{"formula": "SiH2I2(ads) → SiH2I(ads) + I(ads) on Si-terminated IrSi(011), axes b < a < c, at an F precoverage of 5.1 nm⁻²", "case": "1.57 nm² cell", "xc": "r2SCAN+rVV10//rev-vdW-DF2", "remark": "the same calculation in rev-vdW-DF2 missed its lab check on clean surfaces' barriers; any barrier to entering the layer is left out", "Ea,app (from the gas-phase reactant) [eV]": -0.45}
{"formula": "vacant O site near the boundary between non-crystalline Al2O3 and non-crystalline SiO2", "case": "5.2 Å into the amorphous Al2O3 from interface 1", "xc": "TASK", "remark": "one site in one model; shallow levels aren't counted; a nearby site is lower; a lower state of another sort isn't counted; includes a wider rearrangement of the stack; a lower structure may be missing", "equilibrium trap charge state with EF at Ev of a-Al2O3 [e]": 2, "thermodynamically stable charge state for EF at the a-Al2O3 CBM [e]": -2}
{"formula": "Hf/Au(111) (single adatom, B step, triangular microfacet)", "xc": "r2SCAN+rVV10", "remark": "this method missed its lab check on metal adatoms; one such structure, met by chance", "E_ads (free-atom reference) after it has entered or rearranged the surface [eV]": -8.308}
{"formula": "non-crystalline SiO2 on the (-201) plane of beta-phase Ga2O3", "case": "Si atom (bonded to 4 O at 1.61 to 1.73 Å; 2.9 Å from the defect's centre; 0.3 Å into the amorphous SiO2 from the interface) at an O vacancy (charge +2; 1.3 Å into the amorphous SiO2 from the interface) in a stack", "xc": "HSE06 ΔSCF", "remark": "atoms' shifts narrowly missed their lab check; one small model of the interface; includes a wider rearrangement of the stack; atoms move off their sites; the frozen core made Si's shifts 12% too large in test molecules", "ΔEB(Si 2p) referenced to the average line position inside the a-SiO2 layer without the defect [eV]": 0.93}
{"formula": "amorphous indium gallium oxide with an atomic In:Ga ratio of 1:5", "case": "O atom (bonded to 3 Ga; 3.16 Å from the defect) at an O vacancy holding one H (charge -1; as H on metal; the missing O was bonded to 1 In and 2 Ga; nearest metals Ga at 1.4 Å, Ga at 1.6 Å, In at 2.4 Å, Ga at 2.9 Å and Ga at 3.4 Å)", "xc": "HSE06 on r2SCAN geometries", "remark": "such values missed their lab check; a learned potential made the glass; metals trap two of the electrons, and in HSE06 such forms are almost never as stable as charge +1", "oxygen-17 quadrupolar coupling C_Q [MHz]": 4.47}
{"formula": "amorphous In-Ga-Zn oxide (In:Ga:Zn = 1:1:2)", "case": "O atom (bonded to 2 In and 2 Zn; 2.81 Å from the defect) at an O vacancy with one H 2.4 Å away (charge -1; as H on metal; the missing O was bonded to 1 In, 1 Ga and 2 Zn; the metals nearest to the vacant site are Zn at 1.5 Å, Zn at 1.6 Å, In at 2.0 Å, Ga at 3.0 Å and Ga at 3.6 Å)", "xc": "r²SCAN", "remark": "not checked against measurements; a learned potential made the glass; it may ionize in a larger cell; metals trap two of the electrons, and in HSE06 such forms are almost never as stable as charge +1; includes a lasting rearrangement of the glass; without the cell's charged background, about 0.2 eV higher per unit of positive charge; with the core hole its sign may differ", "O 1s XPS binding energy shift (initial-state approximation) referenced to the mean of all O sites in the defect-free film [eV]": -0.26, "initial-state oxygen 1s core-electron binding energy minus that of the same atom without the defect [eV]": -0.07}
{"formula": "Ni(CH2CHCH2)Cp adsorbed on Ni/Si-terminated NiSi(111) precovered with 1.7 CH2CHCH2 per nm²", "case": "1.16 nm² cell", "xc": "optB88-vdW//rev-vdW-DF2", "remark": "the same calculation in rev-vdW-DF2 missed its lab check on clean surfaces; it binds differently on the clean surface", "ΔΔE_ads vs. clean surface (positive = weaker binding) [eV]": 0.03}
{"formula": "hydroxylated monoclinic HfO2(001) surface (7.6 bridging OH/nm²)", "case": "C atom (bonded to 2 O, and to O of the surface) of intact adsorbed CO2, coverage 0.95 per nm²", "xc": "r2SCAN on r2SCAN+rVV10 geometries", "remark": "a bond of the surface opens", "Bader atomic charge q(C) in the electronic ground state [e]": 2.25, "atoms-in-molecules (AIM) charge on C with the core vacancy present and its charge counted [e]": 0.98, "adsorbate Bader electron gain in the core-hole state (overstates charge transfer)": 0.95}
{"formula": "the aqueous cleavage of the Ge-Si bond of Ge(OH)2-Si on an edge of a ten-atom cage cut from silicon and capped with H, as on a (100) face, with Si elsewhere (a cluster model of SiGe) by HF", "case": "3 further explicit waters, etchant at 1 mol/L, a second alternative to the lowest path found, direct path with no adduct", "xc": "PBE0-D3(BJ)/SMD//B3LYP-D4", "remark": "this method missed its lab check; ωB97M-V's barriers for Ge and SiGe are far above those from measured etch rates", "Gibbs free energy barrier at 25 °C (largest rise from the reactants or any preceding minimum) [kJ mol⁻¹]": 135.2}
{"formula": "H-terminated Si(100)-(2×1) (one H per dimer atom)", "case": "etch step (*Si)2(*SiH)SiH + Br(g) → (*Si)2(*SiH)Si• + HBr(g) (Br• taking H), 1.18 nm² cell", "xc": "r2SCAN+rVV10", "remark": "the saddle may be that of another motion", "Br-H distance at the transition state (a bond that the reaction forms) [Å]": 1.54, "silicon–hydrogen separation in the transition state for the bond that breaks [angstrom]": 1.93}
{"formula": "AlH2Cp adsorbed on Al/Cu-terminated η2-CuAl(001) (axes b < c < a)", "xc": "r2SCAN+rVV10//rev-vdW-DF2", "remark": "the same calculation in rev-vdW-DF2 missed its lab check", "formation energy (against AlH2Cp(g)) [eV]": -2.39, "reaction energy of formation from solid aluminum, gaseous CH4 and gaseous H2 [eV]": 5.02}
{"formula": "(11-20) face of alpha-AlF3", "case": "reaction AlBr2* + F* + HBr(g) → AlBr3* + HF(g) at a top Al atom (originally bonded to 5 F), 1.39 nm² cell", "xc": "HSE06-D3(BJ)//r2SCAN+rVV10", "remark": "not checked against measurements; a state may be metastable", "reaction energy of the ligand's uptake [eV]": 0.43}